[r2SCAN+U] K2NaMnF6 (potassium sodium manganese fluoride) [I4/mmm]: ΔE_f = -3.02 eV/atom
[r2SCAN+U+rVV10] TlCrBr4 (thallium chromium bromide) [C2/c]: ΔE_f = -0.93 eV/atom
[r2SCAN] Sr4Ir3C5 (strontium iridium carbide) [C2/m]: ΔE_f = -0.23 eV/atom
[r2SCAN] Pt-Zn-In compound PtZnIn4 [P4/mmm]: ΔE_f = -0.32 eV/atom
[r2SCAN+rVV10] AgPbInCl6 [P-31c]: ΔE_f = -1.26 eV/atom
[r2SCAN+rVV10] Sr2GaBiP (strontium gallium bismuth phosphide) [P21/m]: ΔE_f = -0.91 eV/atom
[r2SCAN] La-Zr-Ti-Ir compound La2ZrTiIr2 [Ibam]: ΔE_f = -0.74 eV/atom
[r2SCAN+rVV10] La4SnP2 [I-42d]: ΔE_f = -1.30 eV/atom
[r2SCAN] Y2HfSi2 (yttrium hafnium silicide) [P4/mbm]: ΔE_f = -0.72 eV/atom
[r2SCAN] Pb2Sb2O7 (lead antimonate) [Ima2]: ΔE_f = -1.50 eV/atom
[r2SCAN] Ti2MoAl [P4/mmm]: ΔE_f = -0.36 eV/atom
[r2SCAN+rVV10] Y5SbSe5 [C2/m]: ΔE_f = -2.01 eV/atom